{"formula": "amorphous ZrO2", "case": "reaction Zr-O + NH3 → Zr-NH2 + H-O of one molecule with one Zr-O bond, at one 2.18 Å bond picked for a low product, with the attacked Zr bonded to 6 O, and the leaving O to 4 Zr at angles of 100°, 103° and 106° to the bond, at the transition state", "xc": "r²SCAN+rVV10", "remark": "a learned potential made the glass; other bonds change too; the attacked bond doesn't fully break", "Bader charge of the attacked Zr [e]": 2.63, "Bader charge of the leaving O [e]": -1.32, "Bader charge of the molecule's N [e]": -1.41, "Bader charge of the transferred H [e]": 0.51}